InGaZnO4 in the amorphous phase, Ga atom (bonded to 4 O; 2.98 Å from the defect) at interstitial H (charge -1; as H on metal; nearest metals Zn at 1.6 Å, In at 2.0 Å, Zn at 2.5 Å, Zn at 2.5 Å and Ga at 3.0 Å) / HSE06 on r2SCAN geometries (remark: such values missed their lab check; a learned potential made the glass; usually not the lowest form at this charge; the sign means little, as η is near 1) / ⁷¹Ga quadrupole coupling constant (C_Q): 9.9 MHz